DFT results

## YAgRb₂F₆ (P2₁/c)
r2SCAN shifted to the HSE06 gap results
direct absorption onset at α = 1 μm⁻¹: 6.27 eV
calculated absorption onset relative to the band gap: 1.19 eV
direct absorption onset at α = 10 μm⁻¹: 8.06 eV
589 nm absorption coefficient due to k-conserving transitions: 0.00 per μm
theoretical maximum power conversion efficiency of a 0.5 μm thick solar cell from direct absorption: 0.0 %

## Ca₃Li₄Ge₂N₆ (C2/m)
DFT-r2SCAN results
volume: 12 Å3/atom

## Ga₄Rh₂Y₃ (C2/m)
DFT-r2SCAN results
Y 4d PDOS at E_F (states/eV/Y atom): 0.56
Rh 4d PDOS at E_F (states/eV/Rh atom): 0.60
Ga 4s PDOS at E_F (states/eV/Ga atom): 0.032
Ga 4p PDOS at E_F (states/eV/Ga atom): 0.49

## RuCuLaBaO₆ (I4̄), 99Ru Mössbauer spectrum
DFT-r2SCAN results
δ(Ru) relative to metallic Ru: 0.01 mm/s
Ru Mössbauer quadrupole coupling constant e²qQ: -0.42 mm/s
EFG V_zz (Ru): -5.43 ×10²¹ V/m²
EFG asymmetry parameter η at the Ru site: 0.00

## VAuTe₄ (P2/m)
r2SCAN+rVV10 results
DOS at the Fermi level (SOC included): 0.43 per eV per atom

## Pd₂Mg₃Sr₂ (C2/m)
DFT-r2SCAN results
interband contribution to ε_2 at 0.5 eV: 68
interband contribution to ε_2 at 0.75 eV: 55
interband contribution to ε_2 at 1 eV: 35
interband contribution to ε_2 at 1.25 eV: 23
interband contribution to ε_2 at 1.5 eV: 15
interband contribution to ε_2 at 2 eV: 6.8

## Al₃CrHf₂ (P6₃/mmc)
DFT-r2SCAN results
free-carrier plasma energy without interband screening: 2.95 eV
lowest of the three principal unscreened plasma energies: 2.62 eV
lowest-energy plasmon: 17.02 eV
total solar absorptance of an opaque surface: 45 %
T_lum (film thickness 10 nm): 22 %
hyperbolic window width: 0.00 eV

## GaCo₂Hf₂ (P4/mbm)
DFT-r2SCAN results
d_NN(Co–Co): 2.35 angstrom
shortest Hf–Co distance: 2.58 angstrom
shortest Co–Ga distance: 2.76 angstrom